Calculated properties

crystal  symmetry  system  theory  result
BaNiCu2  R-3m  -  PET-OMat-S (machine-learned potential)  lowest optical phonon at the zone centre (negative if imaginary) 48.12 cm⁻¹
monocalcium aluminate (CaAl₂O₄)  P2₁/m  Ce atom occupying a Ca lattice site (Ce_Ca), site fraction 1/4  PBEsol+U  net spin moment of the cell 2 μB; largest spin moment on one atom 1.215 μB